When the recoil ejection of HBr from the surface of monoclinic HfO2(-111), initially bare, with 6.9 HBr per nm² added (kick along the outward normal to the group HBr as a whole, which has no covalent bonds to the surface and whose Br is outermost, 1.31 nm² cell at 0 K) is calculated with r2SCAN molecular dynamics (remark: not checked against measurements), the estimated outward kinetic energy of the ejected HBr after a recoil of 0.3131 eV is 0.01 eV, the estimated outward kinetic energy of the ejected HBr after a recoil of 0.4866 eV is 0.18 eV and the estimated outward kinetic energy of the ejected HBr after a recoil of 0.811 eV is 0.50 eV.